Calculated properties

1. Y₂PtZn [No. 123]: HSE06 formation energy -0.9 eV per atom
2. ordered Mg₂PdGa₀.₅Al₀.₅ [No. 187]: PET-OMat-S (machine-learned potential) formation energy -0.5 eV per atom
3. ordered Mg₀.₂₅Cd₀.₂₅Hg₀.₅Se [No. 156]: vdW-DF3-opt1 (remark: doubtful: it includes the strain energy of another functional's geometry) formation energy -0.5 eV per atom
4. InFeI3 [C2/m]: rev-vdW-DF2 formation energy -0.5 eV per atom
5. CsPdO₆Br [No. 149]: SevenNet-l3i5 (machine-learned potential) formation energy -0.3 eV per atom
6. KTlCdZrS4 [I222]: r²SCAN formation energy -1.2 eV per atom
7. CsCuF₄ [No. 123]: LDA formation energy -2.1 eV per atom
8. Cr₃Ge [No. 223]: RPA@r²SCAN formation energy -0.1 eV per atom
9. Cu2TiTe3 [P21/m]: rev-vdW-DF2 formation energy -0.4 eV per atom
10. LiPtPd₂ [No. 123]: PET-OMat-S (machine-learned potential) formation energy -0.3 eV per atom
11. Hg₂MgSeTe₂ [No. 156]: PBEsol formation energy -0.5 eV per atom
12. langasite-type Sr₃Al₃Si₂NbO₁₄: HSE06 (remark: doubtful: it includes the strain energy of another functional's geometry) formation energy -3.2 eV per atom